Computed values

* Nb8As3P5 (Pmm2): r2SCAN+SOC (remark: doubtful: it includes the strain energy of another functional's geometry) formation energy -0.98 eV/atom